DFT results

compound, symmetry, case, method, result
PtAl4Ga, P4/mmm, on the lattice of PtAl4Si, PBEsol, DOS near E_F (about ±0.2 eV) 0.277 states/eV per atom
Au2AsSe, R-3m, on the lattice of Au2SbSe, HSE06, DOS near E_F (about ±0.2 eV) 0.405 states/eV per atom; Fermi-surface average of v_F 7.854 10⁵ m/s